Calculations on CsPb(BF$_{4}$)$_{3}$ (space group #8) with r2SCAN shifted to the HSE06 gap yield an onset of direct absorption at 1 per μm of 8.54 eV, a calculated onset above band gap of 0.00 eV, an onset of direct absorption at 10 per μm of 8.55 eV, a direct absorption at 589 nm of 0.00 per μm and an efficiency of an ideal solar cell 0.5 μm thick by direct absorption of 0.0 %.
With r2SCAN shifted to the HSE06 gap, we obtain for Ra(BF$_{4}$)$_{2}$ (space group #12) an onset of direct absorption at 1 per μm of 11.06 eV, a calculated onset above band gap of 0.65 eV, an onset of direct absorption at 10 per μm of 11.44 eV, a direct absorption at 589 nm of 0.00 per μm and an efficiency of an ideal solar cell 0.5 μm thick by direct absorption of 0.0 %.
With r2SCAN+U shifted to the HSE06 gap, we obtain for RbCr$_{3}$O$_{5}$ (space group #12) an onset of direct absorption at 1 per μm of 4.48 eV, a calculated onset above band gap of 0.49 eV, an onset of direct absorption at 10 per μm of 4.75 eV, a direct absorption at 589 nm of 0.00 per μm and an efficiency of an ideal solar cell 0.5 μm thick by direct absorption of 0.0 %.
Calculations on K$_{3}$VO$_{2}$(SO$_{4}$)$_{2}$ (space group #4) with r2SCAN shifted to the HSE06 gap yield an onset of direct absorption at 1 per μm of 5.26 eV, a calculated onset above band gap of 0.00 eV, an onset of direct absorption at 10 per μm of 5.41 eV, a direct absorption at 589 nm of 0.00 per μm and an efficiency of an ideal solar cell 0.5 μm thick by direct absorption of 0.0 %.
With r2SCAN shifted to the HSE06 gap, we obtain for Ag2B2SeS3 (space group C2) an onset of direct absorption at 1 per μm of 3.31 eV, a calculated onset above band gap of 0.57 eV, an onset of direct absorption at 10 per μm of 3.66 eV, a direct absorption at 589 nm of 0.00 per μm and an efficiency of an ideal solar cell 0.5 μm thick by direct absorption of 2.1 %.
With r2SCAN+rVV10 shifted to the HSE06 gap, we obtain for Na$_{3}$CdIn$_{3}$Cl$_{8}$ (space group #166) an onset of direct absorption at 1 per μm of 3.61 eV, a calculated onset above band gap of 0.52 eV, an onset of direct absorption at 10 per μm of 3.67 eV, a direct absorption at 589 nm of 0.00 per μm and an efficiency of an ideal solar cell 0.5 μm thick by direct absorption of 0.7 %.
Calculations on EuThF$_{6}$ (space group #67) with r2SCAN shifted to the HSE06 gap yield an onset of direct absorption at 1 per μm of 3.48 eV, a calculated onset above band gap of 0.07 eV, an onset of direct absorption at 10 per μm of 3.62 eV, a direct absorption at 589 nm of 0.00 per μm and an efficiency of an ideal solar cell 0.5 μm thick by direct absorption of 1.3 %.
Calculations on CH6LiN5O5 (space group P21/c) with r2SCAN+rVV10 shifted to the HSE06 gap yield an onset of direct absorption at 1 per μm of 4.74 eV, a calculated onset above band gap of 0.03 eV, an onset of direct absorption at 10 per μm of 4.74 eV, a direct absorption at 589 nm of 0.00 per μm and an efficiency of an ideal solar cell 0.5 μm thick by direct absorption of 0.0 %.
Calculations on C$_{12}$H$_{14}$Cl$_{2}$N$_{2}$O$_{8}$ (space group #2) with r2SCAN+rVV10 shifted to the HSE06 gap yield an onset of direct absorption at 1 per μm of 4.75 eV, a calculated onset above band gap of 0.01 eV, an onset of direct absorption at 10 per μm of 5.47 eV, a direct absorption at 589 nm of 0.00 per μm and an efficiency of an ideal solar cell 0.5 μm thick by direct absorption of 0.0 %.
With r2SCAN+rVV10 shifted to the HSE06 gap, we obtain for C$_{8}$H$_{12}$Cl$_{6}$N$_{6}$O$_{2}$Sn (space group #2) an onset of direct absorption at 1 per μm of 4.06 eV, a calculated onset above band gap of 0.11 eV, an onset of direct absorption at 10 per μm of 4.41 eV, a direct absorption at 589 nm of 0.00 per μm and an efficiency of an ideal solar cell 0.5 μm thick by direct absorption of 0.0 %.
Calculations on C9H15N3O (space group P-1) with r2SCAN+rVV10 shifted to the HSE06 gap yield an onset of direct absorption at 1 per μm of 4.85 eV, a calculated onset above band gap of 0.09 eV, an onset of direct absorption at 10 per μm of 4.95 eV, a direct absorption at 589 nm of 0.00 per μm and an efficiency of an ideal solar cell 0.5 μm thick by direct absorption of 0.0 %.
With r2SCAN+rVV10 shifted to the HSE06 gap, we obtain for Cs$_{3}$Pb$_{2}$Cl$_{4}$F$_{3}$ (space group #44) an onset of direct absorption at 1 per μm of 4.16 eV, a calculated onset above band gap of 0.03 eV, an onset of direct absorption at 10 per μm of 4.51 eV, a direct absorption at 589 nm of 0.00 per μm and an efficiency of an ideal solar cell 0.5 μm thick by direct absorption of 0.0 %.